First-principles data

- C7H12CuN5S3 (P21/m): r2SCAN+SOC VB spin splitting 0.00 meV, linear spin-splitting coefficient for holes 0.00 eV Å, spin splitting of the conduction band 0.00 meV, spin-splitting strength α in the conduction band 0.00 eV Å
- Mg2TaMoO6 (P21/m): r2SCAN+U bulk modulus K 184 GPa
- V2MnIr3 (Cmmm): r2SCAN+SOC magnetocrystalline anisotropy energy per unit volume 10.5 MJ/m³, magnetic anisotropy ΔE 1.8 meV per magnetic atom, spin magnetization 0.18 T
- ordered Cs0.8Rb0.2H (R-3m): r2SCAN+rVV10 elastic tensor component C11 19.8 GPa, elastic tensor component C12 5.1 GPa, elastic tensor component C13 7.8 GPa, elastic tensor component C33 17.4 GPa, elastic tensor component C44 10.7 GPa, elastic tensor component C14 4.2 GPa
- orthorhombic YTiO3: HSE06 calculated energy band gap 2.2 eV [observed: band gap = 1.0 eV (Mott gap, approximate)]
- PtZn2Ga (P63/mmc): r2SCAN electric field gradient V_zz at Zn -3.78 ×10²¹ V/m², η of the EFG at Zn 0.00, abs(C_Q) for Zn 11.2 MHz, highest Zn NQR frequency 3.35 MHz, electric field gradient V_zz at Ga 16.7 ×10²¹ V/m², η of the EFG at Ga 0.00
- C16H12N2O5Zn (P2_1): r2SCAN+SOC VB spin splitting 0.00 meV, spin splitting of the conduction band 0.00 meV
- CoVO3 (P-1): r2SCAN+U shifted to the HSE06 gap photon energy hν at the 1 per micron onset of direct absorption 2.77 eV, calculated optical absorption onset relative to E_g 0.03 eV, photon energy hν at the 10 per micron onset of direct absorption 3.68 eV, α at 589 nm (direct transitions only) 0.00 per μm, ideal solar cell efficiency for a 0.5 μm thick absorber with direct absorption only 7.2 %